[r²SCAN] Sn5Te6 (R-3m): room-temperature resistivity = 110.0 μΩ cm
[r2SCAN with spin–orbit coupling] CsTh2(PO4)3 (C2/c, No. 15), hole carriers: thermopower at 900 K for a doping level of 1e+18 cm⁻³ = 790 μV K⁻¹, thermopower at 900 K for a doping level of 1e+19 cm⁻³ = 591 μV K⁻¹, thermopower at 900 K for a doping level of 1e+20 cm⁻³ = 393 μV K⁻¹, thermopower at 900 K for a doping level of 1e+21 cm⁻³ = 198 μV K⁻¹